Calculations on polar orthorhombic (Pca21) ZrO2 with La on 6.25% of the cation sites, Sc on 6.25% of the cation sites and compensating vacancies on 3.12% of the O sites (stress-free, one quasi-random Zr28La2Sc2O62 cell, single domain, axis 1 the long one and 3 along the polarization as counted from fluorite) with r²SCAN (remark: not checked against measurements; a more distorted form of the stress-free polar phase is lower) yield an elastic tensor component C11 of 315 GPa, an elastic tensor component C22 of 346 GPa, an elastic tensor component C33 of 357 GPa, an elastic tensor component C23 of 122 GPa, an elastic tensor component C13 of 104 GPa and an elastic tensor component C12 of 126 GPa.
Calculations on the dissociative attachment process e + NbF₅(NH₃) → F⁻ + NbF₄(NH₃) in the gas phase with CCSD(T)//ωB97X-D3(BJ) (remark: not checked against measurements) yield a thermodynamic threshold energy at 0 K of 2.15 eV.
Calculations on the reaction Si-C + HBr → Si-Br + H-C of one molecule with one Si-C bond in H-containing amorphous SiOCN (11 at.% H, simulated as Si₄₀O₄₀N₁₈C₁₀H₁₄) (at one 2.03 Å bond picked for a low transition state, with the attacked Si bonded to 1 O, 1 N and 2 C, and the leaving C to 4 Si at angles of 99°, 115° and 116° to the bond) with PBE0-D3(BJ) on r²SCAN+rVV10 geometries (remark: the glass is a bond-switching model) yield a calculated zone-centre energy gap of the cell prior to the molecule's arrival of 6.04 eV, a calculated Γ–Γ gap of the periodic cell at the reactant-complex geometry of 6.04 eV and a calculated Eg(Γ) of the product cell of 5.46 eV.
Calculations on the aqueous half-reaction [TiF5(OH)]²⁻ + H⁺ + e⁻ ⇌ [TiF5(H2O)]²⁻ with PBE0-D3(BJ)/SMD//B3LYP-D4 with 12 explicit outer waters (remark: the method's mean absolute error on like measurements is 0.19 V) yield a standard potential E° vs. SHE of -0.26 V.
Calculations on an MFM capacitor at 0 V (ferroelectric: Pca21 Hf₀.₅Zr₀.₅O₂ (001), both electrodes: Si-terminated CoSi₂ (001)) (8 cation planes thick, ordered alloy, fluorite-type CoSi2 strained to fit the film, abrupt single-domain model, polarization counted from cubic fluorite, with 1/2 H added for each outermost cation at its top interface, polarized toward the top interface) with PBEsol on r²SCAN+rVV10 geometries (remark: not checked against measurements; the electrode is strained by up to 5.1%) yield an out-of-plane electric field E_film (negative if opposed to the polarization P) of -2.1 MV/cm.
With r²SCAN, we obtain for the recoil ejection of TiO4 from the surface of (100) surface of TiN, initially bare, with 8.4 oxygen atoms added per square nanometer (kick along the outward normal to the group TiO4 as a whole with ligands that it shared with its neighbours, which has 1 Ti-N and 4 O-Ti bonds to the surface and whose Ti lies 0.25 Å below the highest atom, 0.71 nm² cell at 0 K) (remark: not checked against measurements) a single-point removal energy of neutral TiO₄ with no geometry optimization of 22.12 eV.
With r²SCAN, we obtain for an ordered alloy with P on 1 of 16 Ge sites in Ge (space group Fd3̄m) (neutral Ge15P cell of symmetry F-43m, in shear on (111) along [11-2], other stresses relaxed) (remark: on a k-mesh that may miss the band edges) a calculated band gap at 0% shear strain (highest occupied to lowest unoccupied level, zero if the dopant adds carriers) of 0.00 eV, a calculated band gap at 1.4% shear strain (highest occupied to lowest unoccupied level, zero if the dopant adds carriers) of 0.00 eV, a calculated band gap at 3.5% shear strain (highest occupied to lowest unoccupied level, zero if the dopant adds carriers) of 0.00 eV, a calculated band gap at 7% shear strain (highest occupied to lowest unoccupied level, zero if the dopant adds carriers) of 0.00 eV, a calculated band gap at 10.5% shear strain (highest occupied to lowest unoccupied level, zero if the dopant adds carriers) of 0.00 eV and a calculated band gap at 14% shear strain (highest occupied to lowest unoccupied level, zero if the dopant adds carriers) of 0.00 eV.
With r²SCAN, we obtain for a complex of a boron-for-gallium substitution and an arsenic-for-nitrogen substitution in GaN (charge +2) a Ga Bader charge averaged over 2 atoms located 3.2 Å from the center of the defect of 1.62 e, an atoms-in-molecules (AIM) charge of one nitrogen atom 3.2 Å from the defect's center of -1.60 e, an atoms-in-molecules (AIM) charge of one gallium atom 3.5 Å from the defect's center of 1.62 e, an atoms-in-molecules (AIM) charge of one nitrogen atom 3.6 Å from the defect's center of -1.60 e, an atoms-in-molecules (AIM) charge of one gallium atom 3.6 Å from the defect's center of 1.62 e and an atoms-in-molecules (AIM) charge of one gallium atom 3.8 Å from the defect's center of 1.62 e.
Calculations on the Ir (320) surface (space group Fm3̄m) (unreconstructed, vicinal to (110)) with r²SCAN+rVV10 on rescaled PBEsol geometries (remark: not checked against measurements) yield a surface energy σ of 3.64 J/m².
With LDA on PBEsol geometries, we obtain for randomly placed B atoms on Si sites in CoSi (space group P213) (3.1 per 100 lattice sites, or 6% of the Si sites, begun with parallel moments) an average magnitude of the atomic magnetic moments of 0.00 μ_B and a largest absolute magnetic moment on any atom of 0.03 μ_B.
Calculations on a silver-for-zirconium substitution in PbZrO₃ (space group Pbam) (with the pure elements as reservoirs) with HSE06 (remark: a hybrid suits this metal reservoir poorly; not checked against measurements) yield an energy of formation for net charge -3 with the electron chemical potential at the VBM of 15.44 eV.
Calculations on a regular C-C bond near the SiO₂/4H-SiC interface (polar faces, model 4) (1.1 Å into the 4H-SiC from interface 1, the Si face, (0001), of 4H-SiC against SiO2, total charge +1, reaction: among the atoms of C-H-C, a step that breaks C-H and forms C-C and O-H) with HISS (remark: one path at one site in one model; a more direct path may be much lower; the products have a lower arrangement; not checked against measurements) yield an Ea,rev of 1.20 eV.
Calculations on hydrogen interstitial (H_i) in a-In-Ga-Zn-O with In:Ga:Zn = 2:1:3 (charge -1, with H bonded to Zn at 1.75 Å, In at 1.88 Å, and 2.90 Å from the nearest O) with r²SCAN (remark: a learned potential made the glass; this method's wavenumbers just missed their lab check) yield an ω_max of H (harmonic) of 1418 cm-1.
Calculations on the band of the up-and-down vibration of H bonded to three Rh (2 modes per cell) at the reacting site after the step H2 → H* + H* (H2 dissociates at a bond to H) on bare Rh(111) surface (1.0 nm² cell) with GGA-PBEsol (remark: not checked against measurements; the product may have lower forms) yield an IR intensity per cell with the field normal to the surface of 0.1 km/mol.
With r²SCAN on r²SCAN+rVV10 geometries, we obtain for the reaction Hf-O + H2 → Hf-H + H-O of one molecule with one Hf-O bond in amorphous Hf2Si2O5N2 (lowest found in a search over such bonds) (remark: the same calculation in r2SCAN+rVV10 missed its lab check on reaction energies; a learned potential made the glass; the search is unsure in glasses with a metal) a net reaction energy E_rxn (reference: molecule in vacuum and empty glass matrix, negative values favorable) of -0.14 eV.
Calculations on the reaction Ga(C2H5)3(g) + H* → Ga(C2H5)2* + C2H6(g) (exchange with a surface group; the molecule's C atom bonds to the surface group's H atom, and the rest of the molecule stays on the surface) at a surface Al atom on hydrogen-covered AlN(0001) (H on three top atoms in four, 1.00 nm² cell) with HSE06-D3(BJ)//r²SCAN+rVV10 (remark: not checked against measurements; other bonds change too) yield a reaction energy from separated reactants to separated products of -2.74 eV, a pre-desorption reaction energy, from separated reactants to adsorbed products of -3.45 eV and a desorption energy of the gaseous product of 0.71 eV.